DFT results

Calculations on a Ga vacancy near the interface of Al2O3 on Ga-terminated GaAs(001) (0.1 Å into the GaAs from interface 1, the upper cation-terminated (001) face of GaAs against Al2O3, at a site bonded to 2 As + 3 O) with TASK (remark: one site in one model; one charge is only metastable; includes a wider rearrangement of the stack; the defect moves or rebonds away from this site; not converged with the cell's size; the same calculation in HSE06 missed its lab check) yield a trap energy E$_{T}$ − E$_{V}$ for the +1/0 transition, with respect to the GaAs valence band of -0.34 eV and a trap energy E$_{T}$ − E$_{V}$ for the +1/-1 transition, with respect to the GaAs valence band of -0.15 eV. With TASK, we obtain for a Ga vacancy near the HfO$_{2}$/GaAs(110) interface (depth 3.3 Å in GaAs from interface 2, the lower (110) GaAs face in contact with HfO$_{2}$, bonded to 4 As) (remark: one site in one model; a metastable level in HSE06; a broken-symmetry spin state; the same calculation in HSE06 missed its lab check) a trap energy E$_{T}$ − E$_{V}$ for the -1/-2 transition, with respect to the GaAs valence band of 0.26 eV.